With r2SCAN on r2SCAN+rVV10 geometries, we obtain for intact adsorbed N2O on bare β-Si3N4(0001) (coverage 0.67 per nm²) (remark: the surface is metastable, as it has a lower form) an adsorbate-induced vacuum level shift relative to the adsorbate-free surface of 0.10 eV.
Calculations on intact adsorbed Zr(OiPr)4 on hydroxylated α-cristobalite SiO2(101) (single silanols, 4.9 OH/nm²) (θ = 0.61 nm⁻²) with r2SCAN on r2SCAN+rVV10 geometries (remark: at best metastable, as a reacted form is lower) yield an adsorbate-induced vacuum level shift relative to the adsorbate-free surface of -0.35 eV.
With r2SCAN on r2SCAN+rVV10 geometries, we obtain for intact adsorbed SiH3Cl on bare α-Al2O3(0001) (coverage 0.73 per nm²) (remark: partly dissociated, with a bond stretched by over 18%; at best metastable, as a reacted form is lower; a bond of the surface opens) an adsorbate-induced vacuum level shift relative to the adsorbate-free surface of 0.09 eV.
Calculations on intact adsorbed TiCl4 on (001) facet of monoclinic-phase HfO2, fluorinated to 7.6 bridging F per nm² (θ = 0.95 nm⁻²) with r2SCAN on r2SCAN+rVV10 geometries (remark: one of several forms of this termination; the surface is metastable, as it has a lower form) yield an adsorbate-induced vacuum level shift relative to the adsorbate-free surface of 0.34 eV.
Calculations on intact adsorbed AlCl3 on hydroxylated monoclinic ZrO2(-111), with 4.5 bridging OH per nm² (coverage 0.75 per nm²) with r2SCAN on r2SCAN+rVV10 geometries (remark: a bond of the surface opens) yield an adsorbate-induced vacuum level shift relative to the adsorbate-free surface of 1.13 eV.
With r2SCAN on r2SCAN+rVV10 geometries, we obtain for reacted Hf(NMe2)4 (turned into C8H25HfN4 (with H from the slab, on O)) on Si0.5Ge0.5(100), with OH on each dimer's Si and H on its Ge, on alternate sides of the row (coverage 0.82 per nm²) (remark: one random arrangement of the alloy; other products may be lower) an adsorbate-induced vacuum level shift relative to the adsorbate-free surface of -0.32 eV.